DFT results

PbZnCd2Se2Te2 (space group Cm)
functional: OFR2
ΔH<sub>mix</sub> relative to PbCd<sub>3</sub>Se<sub>2</sub>Te<sub>2</sub> (Cm) and PbZn<sub>3</sub>Se<sub>2</sub>Te<sub>2</sub> (Cm): -8.810 meV atom⁻¹